compound, symmetry, case, functional, remark, result, observed
Au1 Cu2 In8 Pd1, "I4/mmm, no. 139", -, AM05, doubtful: it includes the strain energy of another functional's geometry, formation energy -0.12 eV per atom, -
Ag1 B1 C4 N3 P1, "R3m, no. 160", -, DFT (PBEsol), -, calculated smallest direct gap 3.797 eV, -
Ag1 Cu1, "P4/mmm, no. 123", -2% [100] uniaxial strain, EAM (force field), -, volume 14.5 Å³ per atom, -
As5 Bi2 Ga6 In1, "Imm2, no. 44", +2.25% biaxial strain parallel to (001), r2SCAN meta-GGA, -, longest distance from As to its first shell of neighbours 2.643 Å; strain normal to the (001) plane -2.133 %, -
Hg4 Te7 Zn3, "R3m, no. 160", "R3m site ordering, fraction of unlike pairs = 14%", HSE06 hybrid DFT, doubtful: it includes the strain energy of another functional's geometry, energy relative to the R3m order with 29% unlike pairs 0.312 meV/atom, -
C3H5N3O8, "Cmc21, no. 36", -, HISS, doubtful, hole mass (harmonic mean over directions) 3.991 m_e, -
Au1 Co1 Cu1 Sn1, "Ama2, no. 40", -, r2SCAN meta-GGA, -, volume 15.5 Å³ per atom, -
Y5AgSe8, I-4, -, HSE06 hybrid DFT, -, volume 23.4 Å³ per atom, -
TaW3, Immm, -, r2SCAN meta-GGA, -, formation energy -0.09 eV per atom, -
F1 H5 Rb2 Si1, "I4mm, no. 107", -, AM05, -, lowest optical phonon at the zone centre (negative if imaginary) 78.11 cm⁻¹, -
As1 Cr1 O1 Si1, "Pmmn, no. 59", +−+− spin arrangement, DFT (PBEsol), doubtful, density of states within about 0.4 eV of the Fermi level 0.301 states/eV per atom, -
Co1 Ge1 Mn1, "I4mm, no. 107", -, r2SCAN meta-GGA, doubtful: it relaxed to a cell whose proportions differ from the given one's by over 8%, density of states within about 0.2 eV of the Fermi level 0.694 states/eV per atom; mean Fermi velocity 3.251 10⁵ m/s; spin polarisation near the Fermi level -60.14 %; shear modulus (Hill average) 40.62 GPa; Young's modulus (Hill average) 108.5 GPa; elastic constant C11 130.8 GPa, -
Ag1 Ge2 Te3, "C2/c, no. 15", "+2% equibiaxial strain in (010), other strain components zero", r2SCAN meta-GGA, -, mean distance to the nearest neighbour 2.920 Å; shortest distance from Ge to its first shell of neighbours 2.899 Å; longest distance from Ge to its first shell of neighbours 3.068 Å, -
CdSnP2 chalcopyrite, -, +1% biaxial strain parallel to (100), B3PW91, -, calculated band gap 1.44 eV, "unstrained CdSnP2 (chalcopyrite, I-42d): band gap = 1.17 eV (298 K, direct)"
CrB-type YSi, Cmcm, +2.25% shear strain between [001] and [010], HSE06 hybrid DFT, -, density of states within about 0.2 eV of the Fermi level 0.395 states/eV per atom; mean Fermi velocity 5.863 10⁵ m/s, -
MnNb2O6, P42/mnm, -, r2SCAN+rVV10, doubtful, hole mass (harmonic mean over directions) 1.423 m_e, -